Calculated properties

[r2SCAN] tetragonal In3MgNa4 (space group P-4m2, No. 115): optical dielectric constant (real part, 633 nm) = -13, imaginary part of the dielectric function at 633 nm = 36
[r2SCAN] tetragonal nickel monoboride (space group I41/amd, No. 141): optical dielectric constant (real part, 633 nm) = 2.0, imaginary part of the dielectric function at 633 nm = 21
[r2SCAN] cubic BiIrSc (space group F-43m, No. 216): optical dielectric constant (real part, 633 nm) = 14, imaginary part of the dielectric function at 633 nm = 5.2
[r2SCAN] orthorhombic SnTi (space group Pnma, No. 62): optical dielectric constant (real part, 633 nm) = 1.3, imaginary part of the dielectric function at 633 nm = 14